Simulation summary

HfRh (Pm-3m, No. 221) by r²SCAN+D4 -> vL 4.00 km/s, transverse elastic wave velocity 1.20 km/s, Debye temperature θD 132 K; vs measured: HfRh (phase not stated): Debye temperature = 270 K (calorimetric, annealed 3 h at 1600 °C, low-temperature specific heat)